crystal; case; theory; shortest Al–Br distance [angstrom]; distance between the aluminum and sulfur atoms [angstrom]
gaseous AlBr3(SMe2)⁻; doublet, in loosely held pieces, anion of: tribromo(dimethyl sulfide)aluminium; ωB97X-D3(BJ); 2.309; 2.213